- NH2/NH-terminated β-Si3N4(0001) (6.0 NH2 nm⁻², 6.0 NH nm⁻²), band of the wag of NH2 bonded to Hf and Si (the lower in wavenumber of 2 such; one mode per cell) at the reacting site before the step N-HfCl2(NH2)* + NH3 → N-HfCl(NH2)2* + HCl (earlier: HfCl4 binds at N-H and loses Cl as HCl, then NH3 replaces the grafted group's Cl with NH2, releasing HCl), simulation cell of 1.5 nm²: rev-vdW-DF2 (remark: not checked against measurements) infrared intensity I_⊥ (per cell, field perpendicular to the surface plane) 53 km/mol
- Ir(111) (clean), band of the skeletal bend at CH bonded to two C and Ir (mixed with the rock of CH3 bonded to Pt; skeletal bend at Pt bonded to four C and three Ir; the higher in wavenumber of 2 such; one mode per cell) at the reacting site after the step Pt(MeCp)Me3 → Pt(MeCp)Me2* + Me*, simulation cell of 1.0 nm²: rev-vdW-DF2 (remark: not checked against measurements; other bonds also changed, which the equation doesn't show; the product may have lower forms) infrared intensity I_⊥ (per cell, field perpendicular to the surface plane) 1.3 km/mol
- hydroxylated (101) face of α-cristobalite SiO2 with 4.9 OH nm⁻² present as single silanols, band of the bend of OH bonded to Hf (mixed with the Hf-O stretch of OH bonded to Hf; torsion of OH bonded to Si; one mode per cell) at the reacting site after the step Hf-O-H* + InMe3 → Hf-O-InMe2* + CH4 (earlier: HfCl4 binds at O-H and loses Cl as HCl, then H2O replaces the grafted group's Cl with OH, releasing HCl (three times)), simulation cell of 1.6 nm²: PBEsol (remark: not checked against measurements; noisy force constants; the product may have lower forms) infrared intensity I_⊥ (per cell, field perpendicular to the surface plane) 12 km/mol
- Ru(0001) (clean), band of the W-F stretch of F bonded to Ru and W (the higher in wavenumber of 2 such; one mode per cell) at the reacting site before the step WF5* → WF4* + F* (earlier: WF6 dissociates at its bond to F), simulation cell of 1.0 nm²: rev-vdW-DF2 (remark: not checked against measurements) infrared intensity I_⊥ (per cell, field perpendicular to the surface plane) 0.0 km/mol